First-principles data

With r²SCAN+D3(BJ), we obtain for Cu3Sn (space group P63/mmc) an electronic DOS in a window of about ±0.2 eV centered on the Fermi energy of 0.252 states/eV per atom.
With PBE, we obtain for a (100)-oriented slab of RuP (about 8 Å thick, with arsenic in place of the outermost phosphorus) an electronic DOS in a window of about ±0.2 eV centered on the Fermi energy of 0.783 states/eV per atom.
With PBEsol, we obtain for FeSb(11-20) (space group P63/mmc) (6.0 Å thick layer) an electronic DOS in a window of about ±0.2 eV centered on the Fermi energy of 1.628 states/eV per atom, a spin polarisation in the vicinity of the Fermi level of -62.47 % and a largest on-site spin moment of 2.535 Bohr magnetons.
Calculations on a (111) film of AuCu3 (about 11 Å thick, with Pd for the outermost Cu) with PBEsol (remark: doubtful) yield an electronic DOS in a window of about ±0.2 eV centered on the Fermi energy of 0.435 states/eV per atom.
Calculations on Pb3C2Ge (space group P3m1) with PBEsol yield an electronic DOS in a window of about ±0.2 eV centered on the Fermi energy of 0.218 states/eV per atom.
Calculations on CoNiSi2(010) (space group Pmc21) (17.5 Å thick layer) with PBE yield an electronic DOS in a window of about ±0.2 eV centered on the Fermi energy of 0.437 states/eV per atom.
Calculations on a (111)-oriented slab of RuGe2 (about 14 Å thick, with iridium in place of the outermost germanium) with PBE yield an electronic DOS in a window of about ±0.2 eV centered on the Fermi energy of 0.888 states/eV per atom.
With LDA, we obtain for Cu2ZrP2 (space group P-3m1) an electronic DOS in a window of about ±0.2 eV centered on the Fermi energy of 0.145 states/eV per atom.